Task: estimate the SevenNet-0 (machine-learned potential) result for substitutional antimony on the tellurium site (4-fold site) in monoclinic TaTe2Br2 in C2/m (site fraction 1/16) (remark: doubtful: it includes the strain energy of another functional's geometry).
Answer: ΔE_sub 0.3 eV

As measured, undoped ZnGeP2 (I-42d) has a band gap of 2.2 eV.
Q: What does HSE06 give for substitutional copper on the zinc site in chalcopyrite-type zinc germanium diphosphide (site fraction 1/10)?
A: The calculated largest eigenvalue gap in the neighborhood of the Fermi level is 1.677 eV and the calculated ε(lowest unoccupied) − ε(highest occupied) is 0.000 eV.